Simulation summary

Task: estimate the ωB97M-V//r2SCAN+rVV10 result for (2,4-dimethylpentadienyl)(ethylcyclopentadienyl)ruthenium adsorbed on amorphous SiO2 with 4.1 Si-CH3 per nm² (0.69 intact molecules per nm²) (remark: not checked against measurements; one small patch, and a learned potential made the glass).
Answer: Ead (negative values indicate attraction to the surface) -0.79 eV

Task: estimate the LDA result for rutile TiO2 with 2 Al_Ti and 1 V_O per 16-f.u. cell (lowest arrangement found, (001) film at -2% biaxial strain, space group Fmm2, the ideal rutile cell's axes a ≤ b, single domain at 0 K and fixed strain) (remark: the same calculation in r2SCAN+rVV10 missed its lab check; the rutile cell can't hold a distortion that may lower it; functionals disagree over twofold along one direction; functionals disagree on whether it's polar; the cell is polar, so this may be a frozen ferroelectric's response; undoped rutile TiO2 comes out much too soft).
Answer: smallest eigenvalue of the static dielectric tensor 58.2, principal static dielectric constant ε2 (ε1 ≤ ε2 ≤ ε3) 73.1 and largest principal static dielectric constant 270

Q: What does transition-state theory on ωB97M-V//r2SCAN+rVV10 give for the reaction C3H7O* + H* → iPrOH at a full inhibitor layer of isopropanol (bound by iPrOH + OH* → C3H7O* + H2O; 5.0 per nm²) on a-HfO2 with an OH site density of 6.7 sites/nm² (slab cell with a surface area of 1.19 nm²) (remark: r2SCAN+rVV10 missed its lab check on layers' densities and losses; one patch of a glass that a learned potential made; the loss may only thin the layer)?
A: The log10 of the net turnover frequency in s⁻¹ at 150 °C, neglecting competing reactions is 4.1, the log10 of the net turnover frequency in s⁻¹ at 250 °C, neglecting competing reactions is 6.8, the log10 of the net turnover frequency in s⁻¹ at 350 °C, neglecting competing reactions is 8.4 and the log10 of the net turnover frequency in s⁻¹ at 450 °C, neglecting competing reactions is 9.3.

Q: What does optB88-vdW//rev-vdW-DF2 give for Al(CH3)3 adsorbed on (111)-oriented Al3Sc with Al/Sc termination after predeposition of 10.3 Sc atoms/nm² (lateral cell area: 1.16 nm²) (remark: the same calculation in rev-vdW-DF2 missed its lab check on clean surfaces; the surface itself rearranges; the program warned about an electronic state)?
A: The adsorption energy, with more negative values meaning stronger binding is -2.60 eV and the change in adsorbate binding energy from the clean surface (positive = weakened, negative = strengthened) is -1.49 eV.

Q: What does LAK on r2SCAN geometries give for a Zn atom (bonded to 3 O; 2.84 Å from the defect) at interstitial H (charge +1; as a hydroxyl; nearest metals In at 2.6 Å, Ga at 2.7 Å, Zn at 2.7 Å, Zn at 2.8 Å and Ga at 3.0 Å) in amorphous InGaZnO4 (remark: such values missed their lab check; a learned potential made the glass)?
A: The ⁶⁷Zn quadrupole coupling constant (C_Q) is 56.6 MHz.

Q: What does LAK on r2SCAN geometries give for an In atom (bonded to 5 O; to 6 O without the defect; 2.85 Å from the defect) at interstitial H (charge -1; as a hydroxyl; nearest metals In at 2.5 Å, Zn at 2.5 Å, In at 2.9 Å, Zn at 3.0 Å and In at 3.2 Å) in amorphous InGaZnO_x (In/Ga/Zn molar ratio 2/2/1) (remark: such values missed their lab check, which had only other elements; a learned potential made the glass; metals trap two of the electrons, and in HSE06 such forms are almost never as stable as charge +1; includes a lasting rearrangement of the glass)?
A: The C_Q (e²qQ/h) of ¹¹⁵In is -137 MHz.

Task: estimate the scalar-relativistic r2SCAN result for an isolated system of one neutral silicon atom and one neutral barium atom (positive sign corresponds to δ+ on Ba, lowest electronic state obtained).
Answer: μ(R = 2 Å) 6.86 D, μ(R = 2.2 Å) 7.59 D and μ(R = 2.4 Å) 6.86 D

Task: estimate the rev-vdW-DF2 result for *CH2NH → *CH2N + *H on the N/Ti-terminated TiN(100) facet.
Answer: transition-state N–H bond length for the bond being broken 1.45 Å, abs(ν_imag) at the TS, rigid slab 965 cm⁻¹, Q_ads^TS (Bader, net) -0.18 e and ΔZPE‡ (forward) -0.19 eV